Crystal & System & Functional & Remark & C_Q(¹⁷O) [MHz] \\
\hline
a-InGaZnO$_4$ at a low density of 4.75 g/cm³ & O atom (bonded to 2 In and 1 Ga at 1.84 to 2.10 Å), defect-free quenched configuration #8 & HSE06 on r2SCAN geometries & such values missed their lab check; a learned potential made the glass & 4.20 \\